{"compound": "ZrBeSi", "space_group": "#194", "system": "r2SCAN-optimized geometry", "method": "PBEsol + Boltzmann transport with a constant mean free path", "remark": "the same calculation in r2SCAN missed its lab check", "apparent carrier density from the size of the mean Hall coefficient at 295 K [×10²² cm⁻³]": 0.567, "Hall mobility at 295 K per nm of mean free path [cm²/(V s)]": 2.67}
{"compound": "HfReSi", "space_group": "#189", "system": "r2SCAN-optimized geometry", "method": "r2SCAN + spin-orbit coupling + Boltzmann transport with a constant mean free path", "remark": "the same calculation in r2SCAN missed its lab check; so anisotropic that a polycrystal's value can lie far from the mean", "apparent carrier density from the size of the mean Hall coefficient at 295 K [×10²² cm⁻³]": 0.451, "Hall mobility at 295 K per nm of mean free path [cm²/(V s)]": 3.78}
{"compound": "SrSn₃", "space_group": "#166", "system": "r2SCAN-optimized geometry", "method": "PBEsol + Boltzmann transport with a constant mean free path", "remark": "the same calculation in r2SCAN missed its lab check", "apparent carrier density from the size of the mean Hall coefficient at 295 K [×10²² cm⁻³]": 1.10, "Hall mobility at 295 K per nm of mean free path [cm²/(V s)]": 2.16}
{"compound": "LiIrAl₂", "space_group": "#225", "system": "r2SCAN-optimized geometry", "method": "r2SCAN + Boltzmann transport with a constant mean free path", "remark": "this method missed its lab check", "apparent carrier density from the size of the mean Hall coefficient at 295 K [×10²² cm⁻³]": 14.0, "Hall mobility at 295 K per nm of mean free path [cm²/(V s)]": 0.529}
{"compound": "LaAu", "space_group": "#62", "system": "crystal structure from r²SCAN, cell edges b, c, a in order of increasing length", "method": "LAK + Boltzmann transport with a constant mean free path", "remark": "the same calculation in r2SCAN missed its lab check", "apparent carrier density from the size of the mean Hall coefficient at 295 K [×10²² cm⁻³]": 2.40, "Hall mobility at 295 K per nm of mean free path [cm²/(V s)]": 1.08}
{"compound": "Zr₃Cu₄Ge₂", "space_group": "#189", "system": "r2SCAN-optimized geometry", "method": "r2SCAN + spin-orbit coupling + Boltzmann transport with a constant mean free path", "remark": "the same calculation in r2SCAN missed its lab check", "apparent carrier density from the size of the mean Hall coefficient at 295 K [×10²² cm⁻³]": 0.612, "Hall mobility at 295 K per nm of mean free path [cm²/(V s)]": 3.06}
{"compound": "SrCu₂As₂", "space_group": "#139", "system": "r2SCAN-optimized geometry", "method": "LAK + Boltzmann transport with a constant mean free path", "remark": "the same calculation in r2SCAN missed its lab check", "apparent carrier density from the size of the mean Hall coefficient at 295 K [×10²² cm⁻³]": 1.51, "Hall mobility at 295 K per nm of mean free path [cm²/(V s)]": 2.03}
{"compound": "yttrium tetraboride", "space_group": "#127", "system": "r2SCAN-optimized geometry", "method": "r2SCAN + Boltzmann transport with a constant mean free path", "remark": "this method missed its lab check; the bands' parts of the mean Hall coefficient nearly cancel, so unequal scattering could change even its sign; so anisotropic that a polycrystal's value can lie far from the mean", "apparent carrier density from the size of the mean Hall coefficient at 295 K [×10²² cm⁻³]": 1.01, "Hall mobility at 295 K per nm of mean free path [cm²/(V s)]": 2.03}
{"compound": "MgCu2-type SrAl2", "space_group": "Fd-3m", "system": "r2SCAN structure", "method": "HSE06 + Boltzmann transport with a constant mean free path", "remark": "the same calculation in r2SCAN missed its lab check", "apparent carrier density from the size of the mean Hall coefficient at 295 K [×10²² cm⁻³]": 1.58, "Hall mobility at 295 K per nm of mean free path [cm²/(V s)]": 3.02}
{"compound": "pašavaite (Pd₃Pb₂Te₂)", "system": "crystal structure from r2SCAN, cell edges a, c, b in order of increasing length", "method": "LAK + Boltzmann transport with a constant mean free path", "remark": "the same calculation in r2SCAN missed its lab check", "apparent carrier density from the size of the mean Hall coefficient at 295 K [×10²² cm⁻³]": 1.69, "Hall mobility at 295 K per nm of mean free path [cm²/(V s)]": 1.06}
{"compound": "Li₂PdH₂", "space_group": "#139", "system": "r2SCAN-optimized geometry", "method": "r2SCAN + spin-orbit coupling + Boltzmann transport with a constant mean free path", "remark": "the same calculation in r2SCAN missed its lab check; so anisotropic that a polycrystal's value can lie far from the mean", "apparent carrier density from the size of the mean Hall coefficient at 295 K [×10²² cm⁻³]": 1.04, "Hall mobility at 295 K per nm of mean free path [cm²/(V s)]": 1.63}
{"compound": "antiperovskite Sc₃TlC", "system": "r2SCAN-optimized geometry", "method": "PBEsol + Boltzmann transport with a constant mean free path", "remark": "the same calculation in r2SCAN missed its lab check; its Fermi surface is small, so slight doping could change this greatly", "apparent carrier density from the size of the mean Hall coefficient at 295 K [×10²² cm⁻³]": 0.0575, "Hall mobility at 295 K per nm of mean free path [cm²/(V s)]": 2.95}
{"compound": "tantalum", "space_group": "#229", "system": "r2SCAN-optimized geometry", "method": "PBEsol + Boltzmann transport with a constant mean free path", "remark": "the same calculation in r2SCAN missed its lab check", "apparent carrier density from the size of the mean Hall coefficient at 295 K [×10²² cm⁻³]": 6.69, "Hall mobility at 295 K per nm of mean free path [cm²/(V s)]": 2.21}
{"compound": "CaAu₂Ge₂", "space_group": "#139", "system": "r2SCAN-optimized geometry", "method": "PBEsol + Boltzmann transport with a constant mean free path", "remark": "the same calculation in r2SCAN missed its lab check", "apparent carrier density from the size of the mean Hall coefficient at 295 K [×10²² cm⁻³]": 6.68, "Hall mobility at 295 K per nm of mean free path [cm²/(V s)]": 0.660}
{"compound": "LaPd₂Ga₃", "space_group": "#191", "system": "r2SCAN-optimized geometry", "method": "PBEsol + Boltzmann transport with a constant mean free path", "remark": "the same calculation in r2SCAN missed its lab check", "apparent carrier density from the size of the mean Hall coefficient at 295 K [×10²² cm⁻³]": 5.47, "Hall mobility at 295 K per nm of mean free path [cm²/(V s)]": 0.936}
{"compound": "LaGa₆", "space_group": "#125", "system": "r2SCAN-optimized geometry", "method": "LAK + Boltzmann transport with a constant mean free path", "remark": "the same calculation in r2SCAN missed its lab check; so anisotropic that a polycrystal's value can lie far from the mean", "apparent carrier density from the size of the mean Hall coefficient at 295 K [×10²² cm⁻³]": 0.660, "Hall mobility at 295 K per nm of mean free path [cm²/(V s)]": 3.01}